Calculated properties

Calculations on Li4Mg3B2 in #187 (spin-unpolarized) with r²SCAN yield a K_0 of 33 GPa. Calculations on ZrSiP2N6 in #15 with r²SCAN yield a K_0 of 248 GPa. With r²SCAN+U, we obtain for ZrMo2O8 in P213 a K_0 of 88 GPa. In the lab, ZrMo2O8 (α, P-31c) shows a bulk modulus of 17 GPa. Calculations on Tl2AgSbSe4 in #160 with r²SCAN+rVV10 yield a K_0 of 54 GPa. Calculations on LiGeN in R-3m with r²SCAN+rVV10 yield a K_0 of 47 GPa. Calculations on Ta6Ni7Ir2Pt5 in #8 with r²SCAN yield a K_0 of 260 GPa. Calculations on Be6Fe2O9 in Cm with r²SCAN+U yield a K_0 of 175 GPa. With PBE, we obtain for Zr2Nb5Ga in #123 a K_0 of 138 GPa. With r²SCAN, we obtain for KGdTe4 in #125 a K_0 of 28 GPa. Calculations on U2RuGa8 in P4/mmm with r²SCAN yield a K_0 of 100 GPa. With PBE, we obtain for NbO in #194 a K_0 of 255 GPa. Calculations on VOF in P42/m with PBE yield a K_0 of 144 GPa. With r²SCAN, we obtain for Eu2CdN2 in #139 a K_0 of 89 GPa. Calculations on NaCuP in P63/mmc (no spin) with r²SCAN yield a K_0 of 54 GPa. With r²SCAN+rVV10, we obtain for UB2O6 in #15 a K_0 of 54 GPa. Calculations on MnPd3O8 in #166 with r²SCAN yield a K_0 of 96 GPa. Calculations on stannite Cu2ZnSiS4 in #121 with r²SCAN yield a K_0 of 88 GPa. With r²SCAN, we obtain for Hf4ZnC2N in #166 a K_0 of 178 GPa. Calculations on Na2Cu2ZnSe3 in P63mc with r²SCAN yield a K_0 of 38 GPa. Calculations on OsPt4InSi in P4/mmm with r²SCAN yield a K_0 of 235 GPa. Calculations on TaW2ReB4 in #25 with r²SCAN yield a K_0 of 347 GPa. Calculations on WRe3Co2B3 in #38 with r²SCAN yield a K_0 of 361 GPa. Calculations on Na2Be(CO3)2 in #2 with r²SCAN+rVV10 yield a K_0 of 29 GPa. Calculations on HfTaAl3C4 in #187 with PBE yield a K_0 of 206 GPa.